Simulation summary

When L12 Ni3Mn (space group Pm-3m) is calculated with revPBE, the density of states within about 0.2 eV of the Fermi level is 0.891 states/eV per atom, the spin polarisation near the Fermi level is -9.69 % and the largest spin moment on one atom is 3.264 μB. Experimentally, it has an ordered moment of 3.2 μB (for Mn, ordered alloy). We ran DFT-LDA on delafossite PdCoO2 (remark: doubtful) and found that its density of states within about 0.2 eV of the Fermi level is 0.220 states/eV per atom. When CoNiRuSi6 (space group Imm2) is calculated with revPBE, the density of states within about 0.2 eV of the Fermi level is 0.341 states/eV per atom. We ran GGA-PBE on W (space group Im-3m) (remark: doubtful) and found that its density of states within about 0.2 eV of the Fermi level is 0.463 states/eV per atom.